DFT results

BaYCo2O5 [P4/mmm] by r²SCAN+U -> magnetization M 0.00 Bohr magnetons per atom